DFT results

According to r²SCAN, a substitutional manganese impurity at the copper site in Cu-Sn compound Cu3Sn (space group P63/mmc) (dopant: Mn, 5.56%) has a near-Fermi-level density of states (DOS, window half-width ≈ 0.4 eV) of 0.281 states/eV per atom, a spin polarisation in the vicinity of the Fermi level of -3.96 %, a total magnetization of the cell of 3.929 μ_B and a largest on-site spin moment of 3.914 μ_B.
According to HSE06, the Au-Cu-Zn compound AuCu2Zn (space group Pmm2) has a near-Fermi-level density of states (DOS, window half-width ≈ 0.4 eV) of 0.235 states/eV per atom.
According to rev-vdW-DF2, a neutral antimony-site vacancy (4-fold site) in lanthanum silver antimonide (LaAgSb2) (space group P4/nmm) (periodic cell with 32 atoms) (remark: doubtful) has a near-Fermi-level density of states (DOS, window half-width ≈ 0.4 eV) of 0.248 states/eV per atom.
At the PBEsol level, HfVO4 (space group P21/c) shows a near-Fermi-level density of states (DOS, window half-width ≈ 0.4 eV) of 0.359 states/eV per atom, a spin polarisation in the vicinity of the Fermi level of 99.43 %, a Voigt–Reuss–Hill shear modulus of 50.76 GPa, a modulus of elasticity (Hill average) of 141.3 GPa, a largest on-site spin moment of 0.857 μ_B and a polycrystalline Poisson's ratio ν (Hill average) of 0.392.
According to r²SCAN+SOC, the Mg-Zr-Pd compound MgZr3Pd12 (space group P4/mmm) has a near-Fermi-level density of states (DOS, window half-width ≈ 0.4 eV) of 0.347 states/eV per atom.
According to HSE06, Hf4PtPd (space group P4/mmm) has a near-Fermi-level density of states (DOS, window half-width ≈ 0.4 eV) of 0.484 states/eV per atom.
According to MS1, the Mg-Au-In compound Mg4Au2In (space group R-3m) has a near-Fermi-level density of states (DOS, window half-width ≈ 0.4 eV) of 0.317 states/eV per atom.
According to PBEsol, a neutral aluminum interstitial in lanthanum aluminum silicide (LaAl2Si2) (space group P-3m1) (periodic cell with 45 atoms) has a near-Fermi-level density of states (DOS, window half-width ≈ 0.4 eV) of 0.349 states/eV per atom.
According to r²SCAN, a substitutional germanium impurity at the vanadium site in A15 V3Co (1 in every 24 substituted) has a near-Fermi-level density of states (DOS, window half-width ≈ 0.4 eV) of 0.908 states/eV per atom.
At the r²SCAN level, Ta3NbMn2Ru6 (space group I4mm) shows a near-Fermi-level density of states (DOS, window half-width ≈ 0.4 eV) of 0.450 states/eV per atom, a spin polarisation in the vicinity of the Fermi level of 11.15 %, a largest on-site spin moment of 4.006 μ_B and a mixing energy relative to Ta2MnRu3 and Nb2MnRu3 in the P4/mmm structure of -0.058 meV/atom.
At the r²SCAN level, a substitutional copper impurity at the gold site in Zr-Au compound ZrAu2 (space group I4/mmm) (1 in every 18 substituted) shows a near-Fermi-level density of states (DOS, window half-width ≈ 0.4 eV) of 0.498 states/eV per atom.
At the HSE06+D3(BJ) level, indium selenide (In3Se4) (space group R-3m) shows a near-Fermi-level density of states (DOS, window half-width ≈ 0.4 eV) of 0.167 states/eV per atom.